Computed values

A C atom (bonded to 3 H and N; C-N 1.45 Å; one of 4 alike) of intact adsorbed Sn(NMe2)4 on clean (111) surface of aluminum (coverage 0.91 per nm²) was studied in r²SCAN ΔSCF on r²SCAN+rVV10 geometries (remark: not checked against measurements; partly dissociated, with a bond stretched by over 18%; at best metastable, as a reacted form is lower), where its initial-state part of the C 1s shift (relative to C bonded to 3 H and N in gaseous Sn(NMe2)4, after adding the adsorbate-free surface's work function) equals 0.28 eV.